Calculated properties

The etch step (*O)SiF3 + HCOOH(g) → *OH + SiF3(OCHO)(g) (HCOOH breaking the last Si-O back bond; once the site has reacted with 2 HF) on hydroxylated α-cristobalite SiO2(101) (4.9 OH/nm², single silanols) (1.63 nm² supercell) was studied in rev-vdW-DF2//r²SCAN+rVV10 (remark: r2SCAN+rVV10 missed its lab check on barriers; a higher saddle may lie on the way; the saddle covers only a later part of the step; the saddle may be that of another motion), where its forward barrier from the adsorbed state equals 1.07 eV, its barrier height relative to the separated reactants equals 0.37 eV and its overall activation energy (maximum energy rise from any state to any later state, desorption included) equals 1.20 eV.